Computed values

At the phonons alone in PBEsol, at 300 K level, KRu2As2 (I4/mmm, No. 139) shows an electron mean free path at 300 K of 9.6 nm.

At the phonons at Γ and the response to a field (r²SCAN+rVV10) level, beta-indium(II) selenide shows an ε_static as supplied to AMSET of 9.5 and an effective polar phonon frequency in energy units of 26 meV.